First-principles data

We ran r2SCAN meta-GGA on trigonal CeYO<sub>2</sub>S in P3m1, #156 and found that its ab-plane hole mass is 17 m_0.
We ran r2SCAN meta-GGA on Cu2NdO7Sr2Tl in Pmm2 and found that its c-axis hole mass m<sub>h</sub>,c is 0.39 m_0 and its m*<sub>h</sub>,a is 0.39 m_0.
We ran r2SCAN meta-GGA on tetragonal LiSr<sub>2</sub>C<sub>3</sub>H in P4/mbm, #127 and found that its ab-plane hole mass is 0.31 m_0 and its c-axis hole mass m<sub>h</sub>,c is 1.9 m_0.
We ran r2SCAN meta-GGA on monoclinic iridium diphosphide (IrP<sub>2</sub>) in P2<sub>1</sub>/c, #14 and found that its hole effective mass m<sub>h</sub>* at 17° from [001] is 0.28 m_0, its hole effective mass along the b axis is 0.29 m_0 and its hole effective mass at 17° from the normal to the bc plane is 1.6 m_0.
We ran r2SCAN meta-GGA on ε-vanadyl phosphate in Cc, #9 and found that its hole effective mass m<sub>h</sub>* at 8° from [100] is 2.2 m_0, its hole effective mass along the b axis is 2.7 m_0 and its m* of holes at 8° from the normal to (001) is 5.5 m_0.
We ran r2SCAN meta-GGA on orthorhombic sodium zinc fluoride (NaZnF<sub>3</sub>) in Pnma, #62 and found that its m*<sub>h</sub>,a is 1.6 m_0, its c-axis hole mass m<sub>h</sub>,c is 1.8 m_0 and its hole effective mass along the b axis is 2.5 m_0.
When rhombohedral SnP<sub>2</sub>Se<sub>6</sub> in R3, #146 is calculated with r2SCAN+rVV10, the ab-plane hole mass is 0.63 m_0.
We ran r2SCAN+U+rVV10 on KCdVBr6 in C2/c and found that its hole effective mass m<sub>h</sub>* at 2° from [100] is 7.3 m_0, its hole effective mass along the b axis is 20 m_0 and its m* of holes at 2° from the normal to (001) is 27 m_0.